Simulation summary

Q: What does r2SCAN on HSE06 geometries give for Ta_i in α-alumina [R-3c] (charge -1, spin 1, about C1 symmetry, nucleus: O with 4 Al at 1.83 to 1.98 Å, 3.28 Å from the atom with the most spin) (remark: this charge is never the stable one; the ground state is unsure)?
A: The ¹⁷O NQCC is 2.09 MHz and the local spin population from Voronoi analysis is 0.026 electrons.